Simulation summary

antipolar orthorhombic Pbca ZrO<sub>2</sub> with cation fractions of 6.25% lanthanum and 6.25% niobium, on a (001) polar-phase template at -2% epitaxial strain, in its own energetically favored orientation, one Zr<sub>28</sub>La<sub>2</sub>Nb<sub>2</sub>O<sub>64</sub> quasirandom configuration
functional: DFT-LDA
remark: not checked against measurements
energy relative to the polar orthorhombic Pca2_1 film: -40.9 meV per formula unit

antipolar orthorhombic (Pbca) HfO2 with Gd on 6.25% of the cation sites and compensating vacancies on 1.56% of the O sites, clamped to the polar phase's (001) plane at -1% biaxial strain, in its own lowest orientation, one quasi-random Hf30Gd2O63 cell
functional: r²SCAN
remark: not checked against measurements
energy relative to the polar orthorhombic Pca2_1 film: -17.1 meV per formula unit